Simulation summary

monoclinic ZrO2 [P21/c], Ge on Zr's site next to Si on Zr's site, charge +1, spin 1/2, about C1 symmetry, nucleus: Zr with 7 O at 2.00 to 2.44 Å, 2.12 Å from the atom with the most spin by PBEsol on HSE06 geometries (remark: the isotropic part lacks core polarization) → axial hyperfine parameter b of ⁹¹Zr (defined by A∥ = a + 2b) 0.45 MHz
ZrHfO4 [Pc], substitutional Pt on the Hf site (Pt_{Hf}), polar orthorhombic phase, Hf and Zr in alternate (001) planes, charge -3, spin 1/2, about C1 symmetry, nucleus: Zr with 7 O at 2.07 to 2.32 Å, 3.9 Å from the atom with the most spin by hybrid DFT (HSE06) (remark: hardly checked against measurements for such a metal; this charge is never the stable one; the isotropic part lacks core polarization) → axial hyperfine parameter b of ⁹¹Zr (defined by A∥ = a + 2b) -1.55 MHz